Calculated properties

Q: What does GGA-PBEsol give for the Zn3Pd (100) surface [I4/mmm, no. 139] (9.4 Å thin film)?
A: The mean distance to the nearest neighbour is 2.627 Å, the distance between the film's outermost nuclei is 7.755 Å and the shortest distance between two atoms is 2.568 Å.

Task: estimate the r²SCAN result for the (110) surface of MnPd2Sn [Fm-3m] (4.5 Å film).
Answer: mean distance to the nearest neighbour 2.662 Å, distance between the film's outermost nuclei 2.472 Å and shortest distance between two atoms 2.638 Å